Calculated properties

wurtzite AlN (#186), Ge–vacancy defect pair (Ge<sub>Al</sub>–Vac<sub>N</sub>), charge -1, spin 1/2, about Cs symmetry, nucleus: Al with 4 N at 1.86 to 1.90 Å, 5.27 Å from the atom with the most spin, mean of 2 alike / PBEsol on HSE06 geometries (remark: this charge is never the stable one) / spin-up minus spin-down electron count in the atom's Voronoi cell 0.007 electrons
monoclinic HfO2 (P21/c), C on O's site next to Y on Hf's site, charge 0, spin 1/2, on the O site with 3 Hf at a mean 2.08 Å, about C1 symmetry, nucleus: O with 3 Hf at 2.04 to 2.13 Å, 2.71 Å from the atom with the most spin / r²SCAN on HSE06 geometries / spin-up minus spin-down electron count in the atom's Voronoi cell 0.034 electrons